Crystal & Case & Functional & Result \\
\hline
ZrSi2-type HfGe$_{2}$ & +3% shear strain between [010] and [001] & SevenNet-0 (machine-learned potential) & strain-induced change in total energy 1.579 meV/atom; σ$_{shear}$ 0.970 GPa \\
ordered Bi$_{2}$Se$_{0.5}$Te$_{2.5}$ & nanosheet, +3.6% uniaxial strain in its plane, at right angles to a shortest lattice vector, other dimensions held & PET-OMAD-S+D3(BJ) (machine-learned potential) & strain-induced change in total energy 5.743 meV/atom; uniaxial stress as force per unit width (positive for tension) 1.591 N/m \\